Simulation summary

Ni0.25Mg0.75WO4 (P2/c), random alloy
functional: r²SCAN+U
E_mix: 0.5 meV atom⁻¹
regular solution parameter Ω: 0.015 eV per shared site
total spin moment per atom: 0.00 μB per atom
density: 7.14 g/cm^3
unit-cell volume increase over the Vegard value: 0.0 %

FeI₂(001) surface (C2/m, #12), top layer I, then Fe, from the bulk band edges
functional: r²SCAN+U+rVV10
E_vac − E_VBM: 6.27 eV